Calculated properties

1. Y6AsSe5 in C2/m: HSE06 hybrid DFT theoretical electronic band gap 0.00 eV
2. (101) W2Co surface in I4/mcm, #140, thickness t = 5.5 Å: AM05 work function 4.22 eV
3. MoMnIrSi in F-43m, #216: SevenNet-l3i5 (machine-learned potential) Hill shear modulus 59.94 GPa, Young's modulus (Voigt–Reuss–Hill average) 164.9 GPa, single-crystal elastic constant C11 258.3 GPa, single-crystal elastic constant C12 201.3 GPa, single-crystal elastic constant C44 98.07 GPa, ν_VRH 0.375
4. TiIr6Rh in Fm-3m, #225, iron atom occupying a rhodium lattice site, substitution level 1/4: r2SCAN meta-GGA density of states N(E) averaged over approximately E_F ± 0.4 eV 0.806 states/eV per atom, spin polarization around the Fermi energy -2.22 %, maximum spin magnetic moment on a single atom 3.115 μB
5. Al4HfZr2C6 in R-3m, #166, neutral aluminum-on-hafnium antisite defect, 52 atoms/cell: r2SCAN meta-GGA density of states N(E) averaged over approximately E_F ± 0.4 eV 0.175 states/eV per atom
6. Ti4TaAl5 in P4/mmm, (110) surface, 5.9 Å film: DFT (PBEsol) density of states N(E) averaged over approximately E_F ± 0.2 eV 1.035 states/eV per atom
7. scheelite-type barium tungstate in I41/a, #88, ruthenium atom occupying a tungsten lattice site, substitution level 1/4: HSE06 hybrid DFT substitution energy 6.38 eV
8. Ta4Ga2N in Pbam, #55: DFT (PBEsol) density of states N(E) averaged over approximately E_F ± 0.4 eV 0.396 states/eV per atom
9. ordered Mg0.5Hg0.5Te in P3m1, #156: HSE06 hybrid DFT theoretical E_g^dir 0.997 eV
10. (10-10) Ru5Ni surface in R32, #155, thickness t = 5.3 Å: r2SCAN meta-GGA mean nearest-neighbour distance 2.485 Å, distance between the top and bottom atomic planes of the slab 3.822 Å, shortest interatomic distance 2.412 Å
11. Ta2Nb4CN5 in C2/m, #12, neutral niobium vacancy (next to 6 N), 36 atoms/cell: OFR2 density of states N(E) averaged over approximately E_F ± 0.4 eV 0.299 states/eV per atom
12. Y2CuAl7 in P4mm, #99, neutral aluminum vacancy (site 1 of 5), 30-atom supercell, elemental reference states: vdW-DF-cx (remark: doubtful: it includes the strain energy of another functional's geometry) defect formation enthalpy ΔH_f 0.61 eV
13. (11-20) C40 tantalum disilicide surface in P6422, #181, thickness t = 10.3 Å: DFT-LDA (remark: doubtful: it includes the strain energy of another functional's geometry) surface energy σ 2.70 J/m²
14. CaCo4Sn6, (001) slab, about 9 Å thick, orientation given in the ordered crystal's axes, with lead in place of the outermost tin: HSE12s (remark: doubtful: this k-mesh is coarse for a metal) work function 4.07 eV
15. ordered In0.625Ga0.375As in Pm, #6, neutral gallium vacancy (site 1 of 3), 32-atom supercell, elemental reference states: TM (remark: doubtful: it includes the strain energy of another functional's geometry) defect formation enthalpy ΔH_f 3.03 eV
16. (010) ordered Cd0.2Zn0.8Se0.6Te0.4 surface in Imm2, #44, thickness t = 6.3 Å: DFT (PBEsol) electron affinity 3.87 eV
17. IrBiTe in P213, neutral Te vacancy, 48-atom cell: r²SCANh theoretical largest energy gap near the Fermi level 0.594 eV, theoretical E_LUMO − E_HOMO 0.594 eV
18. Ir2CoPt in P4mm, #99: DFT (PBEsol) lowest zone-center optical phonon frequency (negative if imaginary) 95.41 cm^-1
19. V12Al3Ge in Pmmm, #47, zinc atom occupying an aluminum lattice site (site 2 of 2), substitution level 1/6: HSE06 hybrid DFT substitution energy 0.96 eV
20. Bi10Se3 in R-3m, #166, tellurium atom occupying a selenium lattice site (3-fold site), substitution level 1/12: optB86b-vdW (remark: doubtful: it includes the strain energy of another functional's geometry) substitution energy 0.26 eV
21. ordered Ga0.625Al0.375As in R3m, #160, silicon atom occupying an aluminum lattice site (site 2 of 3), substitution level 1/9: r2SCAN meta-GGA cell parameter a 4.021 Å, lattice parameter c 78.26 Å, mean dopant–neighbour distance over the 4 closest atoms 2.404 Å, volume change per atom 0.063 %
22. MgSc2GeO6 in R3: AM05 theoretical largest energy gap near the Fermi level 4.369 eV, theoretical E_LUMO − E_HOMO 4.369 eV
23. LaCu2F6 in C2/m, (110) surface, 14.7 Å film: r2SCAN meta-GGA work function 4.66 eV
24. (100) Ga2BN3 surface in Imm2, #44, thickness t = 8.8 Å: r²SCAN+rVV10 ionization potential (IP) 5.60 eV
25. Mn2Pt5Zn, (100) slab, around 8 Å thick, {110} surface in the parent cubic setting, substitutional V on the outermost Mn sites: BEEF-vdW magnetization M 0.82 μ_B/atom
26. Sn2GeTe4 in C2/m, #12: DFT (PBEsol) Debye temperature from elastic constants 159.5 K
27. (001) Ti3Ga2N surface in P4132, #213, thickness t = 5.1 Å: r²SCAN+rVV10 (remark: doubtful: it includes the strain energy of another functional's geometry) surface energy σ 2.39 J/m²
28. La3AuAg3 in Imm2, #44: HSE06 hybrid DFT theoretical electronic band gap 0.00 eV
29. (110) BaHg2 surface in Imma, #74, thickness t = 4.3 Å: WC (remark: doubtful) density of states N(E) averaged over approximately E_F ± 0.2 eV 0.566 states/eV per atom
30. (010) K2AuCoO4 surface in Amm2, #38, thickness t = 6.6 Å: DFT (PBEsol) magnetization M 0.25 μ_B/atom
31. BiSb2GaSe6 in Cm, #8, 2D slab, 2-layer stack: HSE06 hybrid DFT (remark: doubtful) ionization potential (IP) 5.88 eV
32. WTiMo2S8 in Pmm2, #25, neutral molybdenum self-interstitial, 24-atom supercell, elemental reference states: HSE06+D3(BJ) (remark: doubtful: it includes the strain energy of another functional's geometry) defect formation enthalpy ΔH_f -0.25 eV